{"compound": "RuAl(110) (clean surface)", "system": "O atom (bonded to C, and to Al and Ru of the surface) of intact adsorbed EtCOOH, surface coverage 1.00 nm⁻²", "method": "PBEsol ΔSCF on r2SCAN+rVV10 geometries", "remark": "not checked against measurements", "core-level O 1s binding-energy shift (relative to O bonded to C in gaseous EtCOOH, after adding the adsorbate-free surface's work function) [eV]": -1.78}
{"compound": "amorphous indium zinc oxide with an atomic In:Zn ratio of 1:1", "system": "O atom (bonded to 3 In and 1 Zn; 3.34 Å from the defect) at an O vacancy (charge 0; the missing O was bonded to 2 In and 3 Zn; nearest metals Zn at 1.7 Å, In at 2.0 Å, Zn at 2.2 Å, Zn at 2.6 Å and In at 2.6 Å)", "method": "r²SCAN", "remark": "not checked against measurements; a learned potential made the glass; with the core hole its sign may differ", "O 1s binding energy shift without final-state effects, relative to the O average in the defect-free film [eV]": 0.10, "change in the atom's initial-state O 1s binding energy on introducing the defect [eV]": -0.15}